Crystal; Space group; System; Theory; Median MFP of heat-carrying phonons [nm]; Median group velocity of heat-carrying phonons [km/s]; Median relaxation time of heat-carrying phonons [ps]
AlPS4; I222; at 300 K; r²SCAN+rVV10; 21; 5.0; 3.8